O vacancy with added 2 H near the interface of amorphous Al2O3 on SnO(001), in the amorphous Al2O3, 1.1 Å away from interface 1; HISS (remark: one site in one model; not checked against measurements); E_bind(2 H) referenced to free atoms, positive for binding, q = 0 for both initial and final states: 5.61 eV; binding energy relative to 2 atomic H (positive if bound), EF = 0 at the SnO VBM: 5.61 eV; dissociation energy into 2 free H atoms, Fermi level at midgap of SnO: 5.61 eV; energy to remove 2 H atoms to the free-atom limit, Fermi level at the bottom of the SnO conduction band: 5.61 eV
zincblende carborundum, B at the C position complexed with H in an interstitial position (B(C)–H(i)), 3C polytype, charge 0, C2v symmetry, local vibrational mode: the 3rd highest of 3, in a phonon gap; HSE06 at r²SCAN's lattice (remark: its lab check passed, but had no case like this); harmonic wavenumber ν̃: 727 cm⁻¹
Al0.25Ga0.75N with SiO2 films on its polar faces, Ga atom (bonded to 3 N at 1.91 to 2.00 Å and 1 O at 1.94 Å; bonded to the added O; 1.2 Å into the Al0.25Ga0.75N from the interface at the N face (000-1) of Al0.25Ga0.75N) at an N dangling bond (backed by two Al and one Ga) with O in place of the N (charge 0; 1.0 Å into the Al0.25Ga0.75N from the interface at the N face (000-1) of Al0.25Ga0.75N) in a stack; r²SCAN ΔSCF on HSE06 geometries (remark: atoms' shifts narrowly missed their lab check; one small model of the interface); change in the same atom's Ga 2p binding energy on introducing the defect: 0.35 eV
elemental rhodium in Fm-3m, Br randomly substituted for Rh, concentration of 5.8 per 100 host sites; r²SCAN on PBEsol geometries; electronic density of states at the Fermi energy, N(EF): 1.2 states/(eV atom)